Simulation summary

DFT-LDA gives perovskite SrZrO3 with 1 Zr vacancy and 2 O vacancies in 8 formula units (lowest arrangement found, stress-free, space group P1, pseudocubic axes a ≤ b ≤ c) (remark: not checked against measurements; the perovskite cell is partly reconstructed; an anion lies between two sites, so this means little; includes local shifts around the defects) a mean Zr polar displacement ⟨ua⟩ of 0.051 Å, an average polar displacement of Zr along b of 0.304 Å, a mean polar off-centring of zirconium along the c axis of 0.077 Å and a polarization P from ionic displacements and formal charges of 53.7 μC/cm2.